DFT results

## amorphous InGaZnO4 (cooled at 3 K/ps), O atom (bonded to 1 In, 1 Ga and 1 Zn; 2.17 Å from the defect) at interstitial H (charge -1; as a hydroxyl; nearest metals Zn at 2.5 Å, Zn at 2.6 Å, Ga at 2.7 Å, Zn at 2.8 Å and Ga at 3.2 Å)
r²SCAN results
remark: not checked against measurements; a learned potential made the glass; metals trap two of the electrons, and in HSE06 such forms are almost never as stable as charge +1; includes a lasting rearrangement of the glass; without the cell's charged background, about 0.2 eV higher per unit of positive charge; with the core hole its sign may differ
O 1s XPS binding energy shift (initial-state approximation) referenced to the mean of all O sites in the defect-free film: 0.15 eV
ΔE_B(O 1s, initial state) with respect to the same site in the defect-free cell: 0.20 eV